Computed values

## O_i near the a-SiO₂/a-InGaZnO₄ interface, 1.8 Å into the amorphous InGaZnO4 from interface 1, bonded to 1 In + 1 Si + 1 Zn at charge +2, bonded to 1 In + 1 Si + 1 Zn at charge -2
r2SCAN results
remark: one site in one model; one charge is only metastable; the defect moves or rebonds away from this site; not converged with the cell's size; its depth differs with its charge; the same calculation in HSE06 missed its lab check
E(+2/+1) − E_V, with E_V of amorphous InGaZnO₄: -0.12 eV

## O vacancy with added S near the amorphous Al₂O₃/amorphous InGaZnO₄ interface, at a depth of 0.7 Å in amorphous InGaZnO₄ from interface 2
r2SCAN results
remark: one site in one model; one charge is only metastable; the glass itself may hold the carrier; the passivant doesn't stay bonded at the defect; includes a wider rearrangement of the stack; an unsure charge correction; its depth differs with its charge; the same calculation in HSE06 missed its lab check
E(+6/+5) − E_V, with E_V of amorphous InGaZnO₄: 2.39 eV

## O vacancy with added Cl near the amorphous HfO₂/amorphous InGaZnO₄ interface, at a depth of 5.7 Å in amorphous HfO₂ from interface 1
TASK results
remark: one site in one model; a metastable level in HSE06; the defect moves or rebonds away from this site; includes a wider rearrangement of the stack; the same calculation in HSE06 missed its lab check
E(+2/+1) − E_V, with E_V of amorphous InGaZnO₄: 0.36 eV